First-principles data

[PET-OMat, anharmonic (SCPH), static frequency at 300 K (on a structure that the potential relaxed and DFT didn't)] CdKI3 in Cmcm, temperature: 300: static frequency of the lowest Γ-point optical phonon at 300 K from SCPH with a machine-learned potential = 25 cm-1